Crystal	Theory	Excess volume per area, ΔV/A [angstrom]
asymmetric 33.6° grain boundary (-2 -13 5)/(-3 -3 2) (Σ33) in fcc Al	r2SCAN	0.49